Simulation summary

Task: estimate the DFT (r2SCAN) result for P substituting for Sc at the coincidence interface of Al3Sc(111) with N-terminated wurtzite AlN(000-1) (one solute atom per 1.16 nm², matched at 4:13 surface cells, rotated by 13.9°, AlN strained by 3.2% and 3.2%) (remark: not checked against measurements; an idealized interface, with no sites tried inside the AlN; the conductor would break within itself first; the fracture surfaces are metastable).
Answer: substitutional-solute segregation energy to the Al₃Sc fracture surface from bulk Al₃Sc (negative for favorable segregation) -2.73 eV